With GGA-PBEsol, we obtain for the Mn(V) defect in orthorhombic V2O5 (space group Pmmn, No. 59) (25% Mn) (remark: doubtful: the moment doesn't fit the electron count, so bands are partly filled on this k-mesh) a net spin magnetisation per cell of 1.25 Bohr magnetons and a highest spin moment of any atom of 0.955 Bohr magnetons.
With LDA, we obtain for the V(F)^{×} defect (next to 2 Mn) in MgMn2P2O8F2 (space group P1, No. 1) (30-atom cell) a net spin magnetisation per cell of 17 Bohr magnetons and a highest spin moment of any atom of 4.758 Bohr magnetons.
Calculations on the Se(Ta) defect in M-type GdTaO4 (1 in 4) with r²SCAN yield a net spin magnetisation per cell of 27 Bohr magnetons and a highest spin moment of any atom of 6.751 Bohr magnetons.
Calculations on the V(Co)^{×} defect in MoCoGa (space group I4mm, No. 107) (27-atom cell) with HISS (remark: doubtful) yield a net spin magnetisation per cell of 13.7 Bohr magnetons.